With DD-RSH-CAM, we obtain for Y on Si's site in α-quartz SiO2 (P3221) a r_min(Y–O), charge state q = +1 of 2.03 angstrom, an off-centre displacement of the Y atom at charge +1 of 1.55 angstrom, a r_min(Y–O), charge state q = 0 of 2.01 angstrom, an off-centre displacement of the Y atom at charge 0 of 1.21 angstrom, a r_min(Y–O), charge state q = -1 of 2.05 angstrom and an off-centre displacement of the Y atom at charge -1 of 0.26 angstrom.